Crystal  Space group  System  Method  Remark  Result
YRh2Zn2  P4/mbm  (101) surface, 11.2 Å film  r2SCAN+D3(BJ)-ATM  doubtful: the cell, or its vacuum, may be too small for this result  surface energy γ 1.40 J m⁻²
In6 S2 Se3 Te1  Cm  isolated sheet, 1L  HSE06+D3(BJ)  doubtful: it includes the strain energy of another functional's geometry  formation enthalpy -0.49 eV/atom
In7 Te10  R32  point defect Ga_Te (site 3 of 5), substituted fraction x = 1/20  HSE06  -  computed largest spacing between adjacent energy levels near the Fermi level 0.836 eV; computed occupied-unoccupied gap 0.000 eV
Si2SO3  C2  -  r2SCAN  -  arithmetic mean of the Voigt and Reuss shear moduli 31.73 GPa; E_Hill 71.56 GPa; SiS2–SiO2 mixing energy (I-42d endmembers as reference) 60.69 meV per atom; ν_VRH 0.128; longitudinal wave speed cL in a polycrystal 5.722 km/s; transverse elastic wave velocity in the polycrystal 3.738 km/s
Al6 La2 Pd5 Pt3  Pm  -  r2SCAN  -  mean bond length at the Pt site for 4-fold coordination 2.620 Å; mean bond length at the Pd site for 4-fold coordination 2.559 Å
L12 MnNi3  -  point defect Re_Ni, substituted fraction x = 1/24  PET-OMat-S (machine-learned potential)  -  substitution energy E_sub 0.62 eV
S1 Se3 Sn2  P3m1  point defect In_Sn (site 1 of 4), substituted fraction x = 1/12  LDA  doubtful  computed largest spacing between adjacent energy levels near the Fermi level 0.385 eV
Ba2 Bi2 Sn1  P4/mbm  (100) slab, 16.8 Å slab  r2SCAN  -  mean nearest-neighbor separation 3.259 Å; z_max − z_min of the slab's atomic positions 16.58 Å; minimum interatomic distance 2.960 Å